Simulation summary

| compound | space group | system | theory | remark | result |
|---|---|---|---|---|---|
| ordered ZrIn0.5Al0.5(110) surface | Pmmm | 5.0-Å-thick slab | AM05 | - | work function Φ 3.86 eV |
| FeCo3Ga2 | P4/mmm | - | HSE06 | - | D(E) averaged from about 0.2 eV below to about 0.2 eV above EF 0.259 states/eV per atom; spin polarization near the Fermi level 5.83 %; maximum spin magnetic moment on a single atom 3.250 μB |
| ordered LaNi2Ge0.5Si1.5 | P-4m2 | neutral Ni vacancy (site 1 of 3), 30-atom supercell | AM05 | - | D(E) averaged from about 0.4 eV below to about 0.4 eV above EF 0.620 states/eV per atom |
| ScBi3S6(010) surface | P21/m | 7.7-Å-thick slab | PBEsol | - | E_surf 0.38 J m⁻² |
| Ti2N(11-20) surface | P-31m | 10.2-Å-thick slab | HSE06 | - | work function Φ 3.16 eV |
| Ag2FeSnSe4 | Pmn21 | - | PBEsol | not the ground state | lattice parameter a 8.153 Å; unit cell dimension b 7.245 Å; c lattice constant 6.860 Å; theoretical density 5.788 g/cm^3; mean nearest-neighbor separation 2.451 Å; average bond length from Se to its 4 closest atoms 2.550 Å |
| LaIrAl3 | I4mm | (100) surface, 8.6 Å film | BLYP | doubtful | D(E) averaged from about 0.2 eV below to about 0.2 eV above EF 0.635 states/eV per atom |
| Nb2Co3Cu | R-3m | - | r2SCAN | - | lattice parameter a 4.794 Å; c lattice constant 11.46 Å |
| AgAl3(110) surface | P4/nmm | 4.1-Å-thick slab | mBEEF | - | D(E) averaged from about 0.2 eV below to about 0.2 eV above EF 0.455 states/eV per atom |
| In3AsS3(010) surface | Cm | 8.1-Å-thick slab | HSE06 | - | theoretical direct gap Eg,dir 2.365 eV |
| Mg3Y3Cu2Ga | P31m | neutral Ga on the Mg site, 27-atom host supercell, chemical potentials taken from the elemental phases | SOGGA | doubtful: it includes the strain energy of another functional's geometry | formation energy E_f -0.77 eV |
| NpRh2Ge2 | I4/mmm | (100) surface, 4.0 Å film | r2SCAN | - | theoretical bandgap 0.00 eV |
| HfNb2C3 | P-3m1 | - | r2SCAN+SOC | - | volume 11.6 Å³ per atom |
| LaTlSeTe | R3m | (11-20) surface, 11.2 Å film | PET-MAD-S 1.6 (machine-learned potential) | - | E_surf 0.57 J m⁻² |
| TaSn3S8 | C2/m | 2D sheet, 1L | rVV10 | - | cleaving energy 0.36 J m⁻² |
| Zn6S5Te | C2 | - | PBEsol | - | volume 20.5 Å³ per atom |